Calculated properties

We ran PBE+U on Mn3NiMgO8 in R-3m, rhombohedral and found that its formation enthalpy is -1.95 eV/atom.

We ran PBEsol on B$_{2}$NAs in R3m (remark: doubtful: it includes the strain energy of another functional's geometry) and found that its formation enthalpy is -0.05 eV/atom.

When InBN2 in P-62m is calculated with PET-MAD-S 1.6 (machine-learned potential) (remark: doubtful: it includes the strain energy of another functional's geometry), the formation enthalpy is -0.19 eV/atom.

We ran r²SCAN+rVV10 on TiPtSe4 in C2/m and found that its formation enthalpy is -0.80 eV/atom.

We ran vdW-DF-C09 on Sr2HfPbO6 in P4/mmm and found that its formation enthalpy is -2.82 eV/atom.

We ran TPSS on Si$_{7}$C in P3m1 (remark: doubtful: it includes the strain energy of another functional's geometry) and found that its formation enthalpy is 0.22 eV/atom.

When LuIn$_{2}$GaO$_{6}$ in R3 is calculated with MACE-MPA-0 (machine-learned potential), the formation enthalpy is -2.29 eV/atom.

When W3VS7Se in P3m1 is calculated with r2SCAN (remark: doubtful: it includes the strain energy of another functional's geometry), the formation enthalpy is -0.89 eV/atom.

We ran PET-OMat-S (machine-learned potential) on a two-dimensional crystal of WZrS$_{4}$ and found that its formation enthalpy is -1.02 eV/atom.

When PbSn$_{4}$Te$_{5}$ in I4/mmm is calculated with r2SCAN, the formation enthalpy is -0.31 eV/atom.

When LuPtNiSi$_{2}$ in I4mm is calculated with LDA, the formation enthalpy is -0.84 eV/atom.

We ran PBEsol on InAlAsSb in Ima2 (atomic ordering with Cm symmetry) and found that its formation enthalpy is -0.16 eV/atom.

When TaPtSi$_{2}$ in Pmn2$_{1}$ is calculated with WC (remark: doubtful: it includes the strain energy of another functional's geometry), the formation enthalpy is -0.44 eV/atom.

We ran LDA on Mo2NbGe6 in C222 and found that its formation enthalpy is -0.24 eV/atom.

We ran PBE+D3 on Bi$_{4}$O$_{3}$S$_{3}$ in C2 and found that its formation enthalpy is -0.72 eV/atom.

We ran PBE+U on CaCo3Sn4O12 in Im-3 and found that its formation enthalpy is -1.94 eV/atom.

When NbMoS$_{3}$Se in P3m1 is calculated with r2SCAN (remark: doubtful: it includes the strain energy of another functional's geometry), the formation enthalpy is -1.01 eV/atom.

When GaBAsSb in R3m is calculated with LDA, the formation enthalpy is 0.23 eV/atom.

When Zr$_{2}$TiN$_{3}$ in P2$_{1}$/m is calculated with LDA (remark: doubtful: it includes the strain energy of another functional's geometry), the formation enthalpy is -2.14 eV/atom.

When MgZn$_{2}$Se$_{3}$ in Immm is calculated with revPBE (remark: doubtful: it includes the strain energy of another functional's geometry), the formation enthalpy is -0.61 eV/atom.

When FeNiB$_{2}$ in Pmn2$_{1}$ is calculated with revTPSS (remark: doubtful: it includes the strain energy of another functional's geometry), the formation enthalpy is -0.39 eV/atom.

We ran MACE-MPA-0 (machine-learned potential) on ordered W$_{0.5}$Mo$_{0.5}$ in Cmmm and found that its formation enthalpy is 0.00 eV/atom.

We ran PET-MAD-S 1.6 (machine-learned potential) on CsCl-type ZrRh and found that its formation enthalpy is -0.81 eV/atom.

When CuMgO2 in Pmc21, orthorhombic is calculated with PBEsol, the formation enthalpy is -1.52 eV/atom.

When Cs$_{5}$AgSe$_{3}$ in P$\bar{6}$2m is calculated with PET-OMat-S (machine-learned potential), the formation enthalpy is -0.89 eV/atom.

When IrRu$_{3}$Si$_{4}$ in Pm is calculated with r2SCAN (remark: doubtful: it includes the strain energy of another functional's geometry), the formation enthalpy is -0.64 eV/atom.

We ran PBE on SnSi3CGe3 in Pmm2 and found that its formation enthalpy is 0.30 eV/atom.

We ran LDA on tetragonal SrRuO$_{3}$ in I4/mcm and found that its formation enthalpy is -2.21 eV/atom.

We ran PBE on a two-dimensional crystal of ordered W$_{0.5}$Mo$_{0.5}$Se$_{2}$ and found that its formation enthalpy is -0.61 eV/atom.

When ordered CoGe$_{0.5}$Si$_{0.5}$ in P2$_{1}$ is calculated with MACE-MPA-0+D3(BJ) (machine-learned potential), the formation enthalpy is -0.51 eV/atom.

We ran PBE on Li2TaSbO6 in R3 and found that its formation enthalpy is -2.15 eV/atom.

When K$_{2}$Au$_{2}$GeSe$_{4}$ in Fddd is calculated with PBE, the formation enthalpy is -0.64 eV/atom.